Simulation summary

In5AlP6 [Pm]
functional: HSE06@PBE
calculated minimum direct band gap: 1.435 eV

LiNbO3-type TiNiO3
functional: DFT (PBE)
calculated minimum direct band gap: 1.218 eV

marcasite-type FeP2 [Pnnm], (001) plane strained biaxially by +1.5%
functional: hybrid DFT (HSE06)
calculated minimum direct band gap: 1.830 eV

YPaO4 [I41/amd]
functional: r2SCAN+D3(BJ)
calculated minimum direct band gap: 3.420 eV